DFT results

optB88-vdW//rev-vdW-DF2 gives the reaction SiHCl* → SiCl* + H* on Co/Si-terminated CoSi(100) precovered with 13.7 Si per nm² (1.17 nm² cell) (remark: not checked against measurements; the surface itself rearranges) a reaction energy (each species adsorbed separately) of -0.53 eV.
HISS predicts that a normal Ge–Ge bond with one extra O near the interface of Ge(001) with nitrided GeO2 (d_int = 1.1 Å (in Ge, from interface #2)) (remark: one site in one model; a metastable level in HSE06; its rebonding leaves an atom further out short of a bond; the same calculation in HSE06 missed its lab check) has a transition level above valence band of Ge (+2/+1) of 0.45 eV.
r²SCAN gives F on N's site next to Zn on Ga's site in wurtzite GaN in P63mc (charge +1) a Bader charge of N (mean over 3 atoms 2.5 Å from the defect's centre) of -1.59 e, a Bader charge of Ga (mean over 3 atoms 2.7 Å from the defect's centre) of 1.63 e, a Bader charge of N (mean over 3 atoms 3.3 Å from the defect's centre) of -1.60 e, a Bader charge of Ga (mean over 2 atoms 3.8 Å from the defect's centre) of 1.62 e, a Bader charge of N (mean over 2 atoms 3.8 Å from the defect's centre) of -1.61 e and a Bader charge of Ga (mean over 2 atoms 4.0 Å from the defect's centre) of 1.61 e.
B3LYP-D4/C-PCM with no outer waters gives [RuO(SO4)(H2O)4] dissolved in water (octahedral, triplet, ligand bound by 1 sulfuryl O; ligand, in any protonation state: sulfate) a highest harmonic wavenumber of 3785 cm-1.